When Lu3Co2Zn (space group P4/mmm) is calculated with HISS, the calculated band gap is 0.00 eV.
We ran DFT-PBEsol on CrRh2Pb (space group I4/mmm) ((001) biaxial strain, ε = -1%) and found that its net magnetic moment is 0.00 μB/atom.
We ran PET-OMat-S (machine-learned potential) on PbCd2ZnSe4 (space group Pm) (Pm chemical order, 46% hetero-pairs) and found that its energy relative to the Pm order with 62% unlike pairs is -21.18 meV/atom.
In the lab, CBrN (Pmmn) shows a density of 2.015 g/cm³ (293 K). When CBrN (space group Pmmn) is calculated with HSE06+D3, the density is 2.448 g/cm³, the mean distance to the nearest neighbour is 1.363 Å, the lattice constant a is 4.142 Å, the lattice constant b is 6.044 Å, the lattice constant c is 5.740 Å and the mean distance from the Br site to its first shell of neighbours is 1.777 Å.